Computed values

## CH2CO* → CH2* + CO* on Mo(110)
rev-vdW-DF2 results
remark: this method missed its lab check
E_a from the adsorbed reactant: 0.71 eV
E_a,app (from the gas-phase reactant): -2.11 eV

## loss of one H atom from adsorbed BH2 to the Ru(10-11) surface, leaving BH* and H*
optB88-vdW//rev-vdW-DF2 results
remark: the same calculation in rev-vdW-DF2 missed its lab check
E_a from the adsorbed reactant: 0.05 eV

## Al(CH3)(ads) → Al(ads) + CH3(ads) on Rh(211)
rev-vdW-DF2 results
remark: this method missed its lab check
E_a from the adsorbed reactant: 0.35 eV